DFT results

crystal, space group, system, theory, remark, result
BaNdGaO4 (barium neodymium gallium oxide), "P212121, no. 19", Nd-on-Ga antisite (Nd_{Ga}), HSE06 hybrid DFT, 4f levels left out, transition level above valence band (+2/+1) 0.62 eV; transition level below conduction band (+2/+1) 4.85 eV; transition level above valence band (+1/0) 0.63 eV; transition level below conduction band (+1/0) 4.84 eV; transition level above valence band (0/-2) 4.51 eV; transition level below conduction band (0/-2) 0.96 eV
β-silicon nitride, -, vacancy–O complex (V_{Si}–O_{i}), PBE0, v_Si–O_i(-4) may not be converged; v_Si–O_i can rearrange into a lower defect; v_Si can rearrange into a lower defect; the host may rearrange around O_i(-2), binding energy (positive if they attract) (v_Si(-2) + O_i(-2) → v_Si–O_i(-4)) 0.04 eV
AgCd2AlTe4 (silver cadmium aluminum telluride), "I-42m, no. 121", "In incorporated on the Cd sublattice (In_{Cd}), in the growth that favours it most", r2SCAN+rVV10 with HSE06 band edges, -, formation energy with Fermi level at valence band top (charge +1) -0.56 eV; formation energy with Fermi level at valence band top (charge -1) 2.64 eV
Ca6In2O, Fm-3m, "(111) surface, ending in Ca3In over O", r2SCAN meta-GGA, -, surface energy 0.71 J/m²